Simulation summary

* InAlAsSb (space group Pmmn): DFT (r2SCAN) density of states within about 0.2 eV of the Fermi energy 0.357 states/eV per atom
* Nb5AlSn2 intermetallic (space group C2/c, No. 15), hafnium replacing niobium (15-fold site), 1 in every 20 substituted: hybrid DFT (HSE06) (remark: doubtful: the cells may differ in a second way, such as a distortion that only some of them made, so their differences needn't come from the stated change) density of states within about 0.4 eV of the Fermi energy 0.445 states/eV per atom
* Ca2Zn4AlGe3 (calcium zinc aluminum germanide) (space group P-4m2, No. 115), silver replacing zinc (site 3 of 3), 1 in every 16 substituted: DFT (PBEsol) ΔE_sub -0.06 eV
* IrRh2Al3 intermetallic (space group P4/mmm, No. 123), (101) surface plane, film thickness 11.3 Å: HSE12 density of states within about 0.2 eV of the Fermi energy 0.161 states/eV per atom